Calculated properties

r2SCAN + T-matrix and Boltzmann transport predicts that a substitutional Mo impurity at the C site in 4H-SiC (P63mc) (4H structure at 300 K, 1×10²⁰ neutral defects per cm³, molybdenum relaxed away from the hexagonal carbon site, resembling an interstitial-vacancy complex, within the RTA) (remark: this method missed its lab check) has a ν at 50% cumulative κL of 2.1 THz and a phonon mean free path ℓ at which the normalised accumulated κ is 50% of 2000 nm. ωB97M-V//r2SCAN+rVV10 gives the etch reaction AlF3(s) + 3 Hacac(g) → Al(acac)3(g) + 3 HF(g) of bulk AlF3 (R-3c) (remark: only r2SCAN+rVV10 has a lab check's verdict) an overall reaction energy per atom removed of 1.91 eV. PBEsol on HSE06 geometries predicts that a substitutional Ni impurity at the Zn site in wurtzite ZnO (P63mc) (+1 charge state, S = 3/2, near-C3v symmetry) has a total spin population on the Ni atoms of 1.84 electrons, a total spin population on the O atoms of 1.04 electrons and a total spin population on the Zn atoms of 0.12 electrons. B2GP-PLYP-D3(BJ)//ωB97X-D3(BJ) predicts that the gas-phase dissociation SbHMe2 → SbMe2 + H (remark: not checked against measurements) has a bond strength (BDE, 0 K) of 2.72 eV. RPBE at r2SCAN's lattice gives a substitutional Ca impurity at the Al site paired with a H interstitial in alpha-Al2O3 (charge +2, C1 symmetry, local vibrational mode: the 2nd highest of 2, a bend or wag of H across its bond to O) a vibrational frequency in the harmonic approximation of 1223 cm⁻¹. TASK on r2SCAN geometries gives SiGe (F-43m) with Ga on 3.7% of the Si sites (8.7×10²⁰ cm⁻³) (ordered alloy, periodic array of neutral dopants, at the undoped r2SCAN lattice, no spin-orbit coupling) (remark: the same calculation in HSE06 missed its lab check) a computed change in the gap between the host-like VBM and CBM on doping of -0.086 eV. ωB97M-V/SMD//B3LYP-D4 with no outer waters gives aqueous [Si(C6H6O7)(OH)2(H2O)] (trigonal bipyramidal, singlet, ligand bound by 1 alcohol O and 1 carboxyl O, protonated at carboxyl O ×2; ligand, in any protonation state: citrate) an IAO charge on Si of 1.89 e, an intrinsic atomic orbital charge on the citrate ligand of -1.17 e, an average intrinsic atomic orbital (IAO) charge per OH ligand of -0.49 e, an IAO charge on the water ligand of 0.25 e and a q_IAO(most positive H) of 0.458 e. rev-vdW-DF2 gives the bond scission of adsorbed CH3C(CH)OH that gives CH3C(C)OH* and H* on rhodium (111) (remark: this method missed its lab check) an energy barrier for the surface reaction from the adsorbed initial state of 0.14 eV. CCSD(T)//ωB97X-D3(BJ) predicts that the gas-phase dissociative ionization e⁻ + cod → C8H11 (SMILES [CH]1/C=C\CC/C=C\C1) + H⁺ + 2 e⁻ (parent molecule: 1,5-cyclooctadiene) has a thermochemical reaction threshold ΔE(0 K) of 17.24 eV. HSE06 on r2SCAN geometries predicts that a Ga atom (bonded to 4 O at 1.82 to 1.93 Å) in gallium zinc oxide (amorphous, 1 Ga per 1 Zn) (pristine structure from quench run 1) (remark: such values missed their lab check; a learned potential made the glass) has a ⁷¹Ga quadrupole coupling C_Q (eQV_zz/h) of -24.1 MHz. DFT-LDA gives ZrO2 with the monoclinic P21/c structure and dual cation substitution by Ga (6.25%) and Nb (6.25%) (cell and ions relaxed to zero stress, single Zr28Ga2Nb2O64 SQS cell) (remark: not checked against measurements) an average high-frequency dielectric constant ε∞ of 5.38. r2SCAN+rVV10 gives polar o-HfO2 with 6.25% of the cations replaced by Al and 1.56% of the O sites left vacant as compensation ((001) epitaxial film, +1% biaxial strain, alloy modeled by one Hf30Al2O63 SQS) a Z*(Al), mean of 3.33 e, a Z*(Hf), mean of 5.15 e and a Z*(O), mean of -2.56 e. RPBE//rev-vdW-DF2 gives an adsorbate layer of CO on Mo5Si3(110) with Si termination (1.01 nm² surface supercell) (remark: not checked against measurements; a forced packing, past saturation) an average E_ads at 12.9 adsorbates/nm², negative for exothermic adsorption of -0.20 eV and an average E_ads at 14.9 adsorbates/nm², negative for exothermic adsorption of 0.00 eV. r2SCAN+rVV10 predicts that Cl-adsorbed Cu(111) (θ = 1.5 Cl/nm², initially adsorbate-free surface) (surface unit cell of 0.66 nm²) (remark: this method missed its lab check on level shifts) has an electron work function of 5.02 eV and a Δφ vs. the unmodified surface of 0.07 eV. HSE06 on r2SCAN geometries gives interstitial Sn in a-SiCN:H with 39 at.% H (EF = E_CBM − Eg/2) (remark: not checked against measurements; the glass is a bond-switching model; no lower charge was tried) a q of the most stable charge state of 0.00 e. r2SCAN+rVV10 gives a C atom (in C12H33HfN4; bonded to 3 H and C; C-C 1.51 Å) of reacted Hf(NEtMe)4 (turned into C12H33HfN4 (with H from the slab, on O)) on OH/H-terminated Si(100)-(2×1) (one of each per dimer, all OH on the same side of the dimer row) (surface coverage 0.42 nm⁻²) (remark: other products may be lower) a minimum C–H bond length of 1.09 angstrom, a max. C-H bond distance of 1.10 angstrom and a height relative to the topmost heavy atom of the surface before adsorption of 2.2 angstrom. HSE06 on r2SCAN geometries predicts that an O atom (bonded to 1 In, 1 Ga and 2 Zn at 1.87 to 2.43 Å) in am-InGaZnO4 (pristine structure from quench run 8) (remark: such values missed their lab check; a learned potential made the glass) has a ¹⁷O quadrupolar coupling constant C_Q of -3.45 MHz. HSE06 (relaxed in HSE06) predicts that interstitial O in amorphous In-Ga-Zn oxide (In:Ga:Zn = 5:1:6) (at a site where it rests at charge 0 as a peroxide ion, with O bonded to Ga at 1.88 Å, Zn at 1.98 Å, and O bonded to Zn at 1.98 Å, Zn at 2.01 Å) (remark: a learned potential made the glass; not checked against measurements, and a related check on crystals missed; one site in one model; includes a lasting rearrangement of the glass) has an effective Hubbard correlation energy U of the defect of -0.86 eV. r²SCAN predicts that Al,Gd-codoped m-HfO2 (P21/c), 3.12% Al and 3.12% Gd per cation site, compensating V_O on 1.56% of O sites (cell and ions relaxed to zero stress, single Hf30AlGdO63 SQS cell) (remark: not checked against measurements) has an energy difference from the polar Pca2_1 phase, E − E(Pca2_1) of -56.1 meV per formula unit. HISS + transition-state theory with a kT/h prefactor predicts that a Si DB with two Si and one O nearest neighbours near the interface of Si(001)/SiO2/HfO2:La (0.5 Å into the Si from interface 1, the upper (001) face of Si against SiO2, total charge 0, reaction: Si• + H2 → Si-H + H) (remark: one path at one site in one model; the released atom ends up bonded, not free; may include a change elsewhere in the stack; the same calculation in HSE06 missed its lab check) has a common logarithm of the forward rate coefficient in s⁻¹, with zero-point correction, at 125 °C of 2.8 and a common logarithm of the forward rate coefficient in s⁻¹, with zero-point correction, at 400 °C of 7.2. harmonic transition-state theory on optB88-vdW//rev-vdW-DF2 predicts that the reaction Rh(C2H4)2(Cp)* → Rh(cyclo[CCHCHCHCH])(C2H4)2* + H* on Al/Rh-terminated RhAl(110) (remark: the same calculation in rev-vdW-DF2 missed its lab check on barriers) has a 200 °C forward rate constant, log10(k/s⁻¹) of 7.9, a 300 °C forward rate constant, log10(k/s⁻¹) of 8.7, a 400 °C forward rate constant, log10(k/s⁻¹) of 9.3, a log10 of the reverse rate coefficient in s⁻¹ per surface site at 300 °C, for unit coverages of the reacting species of -0.7 and a common logarithm of the reaction probability per molecule striking the surface from the gas at 300 °C of -1.6. transition-state theory on rev-vdW-DF2//r2SCAN+rVV10 gives the reaction N-H* + Ru(chd)(CO)3 → N-Ru(CO)3(chd·H)* (with further changes of bonds; Ru(chd)(CO)3 = tricarbonyl(1,3-cyclohexadiene)ruthenium) on AlN(0001) with every outermost Al atom capped, 75% by NH2 and 25% by NH3 (1.00 nm² surface unit cell, gas-phase pressure of 10 Pa) (remark: this method missed its lab check on sticking probabilities; the polar slab has an unscreened field; with estimated vibrations) a log10 of the first-order rate constant for reaction of the adsorbed species, in s⁻¹, at 250 °C of -10.9. CCSD(T)//ωB97X-D3(BJ) predicts that gaseous Si(iBu)Cl2 (name: dichloro(isobutyl)silicon) (remark: not checked against measurements) has a first vertical ionization energy of 8.14 eV, an adiabatic ionisation energy of 6.95 eV, a vertical EA of 1.33 eV and a VDE (anion) of 2.98 eV. ωB97M(2) with measured sublimation enthalpies predicts that the reaction TaF5(g) + 5 [Al(CH3)2Cl]2(g) → Ta(s) + 5 Al(CH3)2F(g) + 5 Al(CH3)Cl2(g) + 5 CH3(g) (remark: the same calculation in ωB97M-V missed its lab check) has a ΔH_298K for the reaction of 14.22 eV.